According to DFT-PBEsol, LuAlO3 (R3c) (+1.6% biaxial strain in the (0001) plane) (remark: doubtful) has a longest Lu bond length in the first coordination shell of 2.427 angstrom.

At the PBE+D3(BJ) level, LuLaTe$_6$ (Amm2, no. 38) (+2.4% uniaxial strain along [100]) shows a longest Lu bond length in the first coordination shell of 3.290 angstrom and a mean strain normal to the load axis of -0.890 %.